{"formula": "GeS", "case": "sheet", "xc": "revPBE", "calculated smallest direct gap [eV]": 1.509}
{"formula": "tetragonal PdSe", "sg": "P4_2/m", "case": "(001) biaxial strain, ε = +3%", "xc": "PBE", "lattice constant a [Å]": 7.043, "lattice constant c [Å]": 6.800, "density [g/cm³]": 7.302, "mean distance to the nearest neighbour [Å]": 2.485, "shortest distance from Pd to its first shell of neighbours [Å]": 2.474, "longest distance from Pd to its first shell of neighbours [Å]": 2.534, "experimental value": "unstrained PdSe (P42/m): density 7.8 g/cm³; unstrained PdSe (tetragonal, P42/m): a = 6.72, c = 6.9 Å"}